Simulation summary

compound; space group; system; theory; result
VWGe; P-62m; -; PET-OMAD-S (machine-learned potential); lowest zone-centre optic mode frequency (negative when imaginary) 70.53 cm^-1
KAg2Cu3P2; R-3m; -; r²SCAN; lowest zone-centre optic mode frequency (negative when imaginary) 69.34 cm^-1
Al5BN6; P31m; +1% [0001] uniaxial strain; GGA-PBEsol; "lowest zone-centre optic mode frequency (negative when imaginary) 249.9 cm^-1; κl,avg (300 K) 116.8 W m⁻¹ K⁻¹; κL (⊥ c, 300 K) 114.0 W m⁻¹ K⁻¹; lattice contribution to the c-axis thermal conductivity at 300 K 122.5 W m⁻¹ K⁻¹; κl,avg (300 K, no isotope scattering) 117.4 W m⁻¹ K⁻¹"
LaAlGe; P-6m2; -; HSE06; lowest zone-centre optic mode frequency (negative when imaginary) -37.92 cm^-1